optB88-vdW run on CaLaPt2As2 [P-3m1] finished: electronic DOS in a window of about ±0.2 eV centered on the Fermi energy = 0.402 states/eV per atom